Calculated properties

δ-MoN (space group P63mc), under uniaxial strain of -2% in the [1-100] direction by r²SCAN → lattice parameter a 5.674 Å, unit-cell parameter c 5.656 Å, density 9.139 g cm⁻³, average transverse strain 0.512 % [expt.: unstrained MoN (hexagonal): density 9.2 g/cm³ (298 K); unstrained MoN (hexagonal, P63mc): a = 5.725, c = 5.608 Å (superstructure cell with doubled axes)]
breithauptite (NiSb), biaxially strained by +2% in the (0001) plane by GGA-PBEsol → lattice parameter a 3.992 Å, unit-cell parameter c 4.989 Å, density 8.705 g cm⁻³, ⟨d_NN⟩ 2.558 Å, shortest center-to-vertex distance in the Ni coordination polyhedron 2.495 Å, maximum first-shell bond length around nickel 2.620 Å [expt.: unstrained NiSb (breithauptite, NiAs type, P63/mmc): a = 3.938 Å (X-ray diffraction); unstrained NiSb (breithauptite, niccolite type, P63/mmc): density 8.639 g/cm³ (298 K, X-ray diffraction)]
B2 CoFe by GGA-PBEsol → lattice parameter a 2.798 Å, density 8.699 g cm⁻³, ⟨d_NN⟩ 2.423 Å [expt.: a = 2.86 Å (wairauite), density 8.23 g/cm³ (wairauite, calculated from X-ray cell)]
PbSnO2 (space group P4mm), under uniaxial strain of +0.5% in the [110] direction by rev-vdW-DF2 → lattice parameter a 3.930 Å, unit-cell parameter c 4.923 Å, density 7.816 g cm⁻³, ⟨d_NN⟩ 2.261 Å, shortest center-to-vertex distance in the Sn coordination polyhedron 2.227 Å, maximum first-shell bond length around tin 2.227 Å